When Na4HgP2 [R-3m, rhombohedral] (uniaxial [0001] strain of +0.75%) is calculated with PBEsol+D3(BJ), the theoretical energy gap is 0.9 eV. When Rh4Ni [R-3m] is calculated with PET-OMat-S (machine-learned potential), the bulk modulus K is 232 GPa. When ScTi5N6 [C2/m, monoclinic] (P = 8 GPa) is calculated with r2SCAN meta-GGA, the cell parameter a is 5.195 Å, the lattice parameter b is 8.993 Å, the lattice parameter c is 5.194 Å, the calculated density is 5.346 g/cm^3, the nearest-neighbor distance averaged over all atoms is 2.098 Å and the shortest N–X distance (X in the first shell) is 2.088 Å. We ran r²SCAN+rVV10 on Ti2ZrSe5Te [P3m1, trigonal] (+1.5% isotropic strain within the (0001) plane) and found that its out-of-plane strain normal to (0001) is -0.753 %.